{"compound": "reaction Ru(cymene)(chd)* → Ru(cyclo[CH2CHCHCHCHCH])(cymene)* + H* on Ru(10-15)", "system": "chd: 1,3-cyclohexadiene, cymene: p-cymene", "method": "RPBE//rev-vdW-DF2", "remark": "an adsorbate's ring lies on the surface, and has nearly left its metal", "transition-state energy relative to the adsorbed reactant [eV]": 0.20}
{"compound": "elementary step H2O2* → OOH* + H* on PF3-covered Ir(111) with 2.9 preadsorbed PF3 per nm²", "system": "A = 1.03 nm²", "method": "RPBE//rev-vdW-DF2", "remark": "a reactant or product has no intact minimum; further bonds break past the saddle", "transition-state energy relative to the adsorbed reactant [eV]": 0.76, "transition-state destabilization relative to the clean surface, both energies referenced to the gas (positive = less stable) [eV]": 0.17}